Computed values

We ran DFT-r2SCAN on the 193Ir Mössbauer parameters of tetragonal Ga₃Ir₄NbY₂ in P4̄m2 and found that its mean isomer shift δ with respect to metallic iridium is 0.82 mm/s.